Simulation summary

monoclinic K3BrCl2F6 in C2/m, no. 12 / LDA (remark: doubtful: it includes the strain energy of another functional's geometry) / E_mix (ref. KClF2 and KBrF2, both R-3m) 0.696 meV/atom